Formula & Symmetry & Theory & Average volume per atom [Å³/atom] \\
\hline
ordered In$_{1.5}$Al$_{0.5}$NP & Cm & r2SCAN & 19.0 \\